Simulation summary

La₂PdPt₃Si₄ (P-4m2, no. 115)
functional: r2SCAN
ħω_p (intraband, unscreened): 4.36 eV
lowest unscreened intraband plasma energy over electric-field directions: 2.39 eV
energy of the lowest plasmon mode: 15.83 eV
Q_LSP (−ε′/ε″) at 633 nm: 0.08
solar absorptivity of the opaque material: 44 %
luminous transmittance of a 10 nm thick film: 38 %

RhIr₂Cu (C2/m, no. 12)
functional: r2SCAN
ħω_p (intraband, unscreened): 6.12 eV
lowest unscreened intraband plasma energy over electric-field directions: 3.66 eV
Q_LSP (−ε′/ε″) at 633 nm: 0.81
solar absorptivity of the opaque material: 22 %
luminous transmittance of a 10 nm thick film: 12 %
width of the hyperbolic frequency range: 0.00 eV

TaVCr4 (F-43m)
functional: r2SCAN
ħω_p (intraband, unscreened): 3.95 eV
energy of the lowest plasmon mode: 10.42 eV
solar absorptivity of the opaque material: 37 %
luminous transmittance of a 10 nm thick film: 8 %
absorptive part ε2 of the interband dielectric function averaged from 800 to 2500 nm: 36

Sc₅NbC₄ (C2/m, no. 12)
functional: r2SCAN
ħω_p (intraband, unscreened): 1.99 eV
lowest unscreened intraband plasma energy over electric-field directions: 1.49 eV
energy of the lowest plasmon mode: 12.73 eV
Q_LSP (−ε′/ε″) at 633 nm: 0.08
solar absorptivity of the opaque material: 53 %
luminous transmittance of a 10 nm thick film: 38 %

HfPd5 (C2/m)
functional: r2SCAN
ħω_p (intraband, unscreened): 4.33 eV
lowest unscreened intraband plasma energy over electric-field directions: 3.63 eV
energy of the lowest plasmon mode: 9.00 eV
solar absorptivity of the opaque material: 41 %
luminous transmittance of a 10 nm thick film: 19 %
width of the hyperbolic frequency range: 0.00 eV

Nb₅Pd₄Pt (P4/mmm, no. 123)
functional: r2SCAN
ħω_p (intraband, unscreened): 6.09 eV
lowest unscreened intraband plasma energy over electric-field directions: 5.24 eV
energy of the lowest plasmon mode: 12.14 eV
Q_LSP (−ε′/ε″) at 633 nm: 0.60
solar absorptivity of the opaque material: 33 %
luminous transmittance of a 10 nm thick film: 21 %

CaPd₆Sn₄ (P-6m2, no. 187)
functional: r2SCAN
ħω_p (intraband, unscreened): 3.69 eV
lowest unscreened intraband plasma energy over electric-field directions: 3.40 eV
energy of the lowest plasmon mode: 13.29 eV
Q_LSP (−ε′/ε″) at 633 nm: 0.05
solar absorptivity of the opaque material: 38 %
luminous transmittance of a 10 nm thick film: 27 %

Y₅GeSe₅ (C2/m, no. 12)
functional: r2SCAN+rVV10
ħω_p (intraband, unscreened): 2.90 eV
lowest unscreened intraband plasma energy over electric-field directions: 2.59 eV
energy of the lowest plasmon mode: 1.08 eV
above-plasmon transparency window width: 0.31 eV
solar absorptivity of the opaque material: 71 %
luminous transmittance of a 10 nm thick film: 62 %

Rb (Fddd, no. 70)
functional: r2SCAN
ħω_p (intraband, unscreened): 3.67 eV
energy of the lowest plasmon mode: 3.25 eV
above-plasmon transparency window width: 13.46 eV
Q_LSP (−ε′/ε″) at 633 nm: 6.0
solar absorptivity of the opaque material: 16 %
luminous transmittance of a 10 nm thick film: 95 %
expt.: Rb (Im-3m): plasma energy = 3.65 eV (from optical plasma edge, core polarisation neglected)

Zr₄GaSnN₂ (P-6m2, no. 187)
functional: r2SCAN
ħω_p (intraband, unscreened): 4.50 eV
lowest unscreened intraband plasma energy over electric-field directions: 3.08 eV
energy of the lowest plasmon mode: 14.80 eV
solar absorptivity of the opaque material: 42 %
luminous transmittance of a 10 nm thick film: 21 %
width of the hyperbolic frequency range: 0.00 eV

Ti₃Co₂Zn (P4/mmm, no. 123)
functional: r2SCAN
ħω_p (intraband, unscreened): 2.46 eV
lowest unscreened intraband plasma energy over electric-field directions: 0.82 eV
energy of the lowest plasmon mode: 15.49 eV
solar absorptivity of the opaque material: 47 %
luminous transmittance of a 10 nm thick film: 24 %
width of the hyperbolic frequency range: 0.00 eV

Hf₂MoB₂ (Immm, no. 71)
functional: r2SCAN
ħω_p (intraband, unscreened): 5.03 eV
lowest unscreened intraband plasma energy over electric-field directions: 4.80 eV
energy of the lowest plasmon mode: 21.36 eV
Q_LSP (−ε′/ε″) at 633 nm: 0.05
solar absorptivity of the opaque material: 39 %
luminous transmittance of a 10 nm thick film: 23 %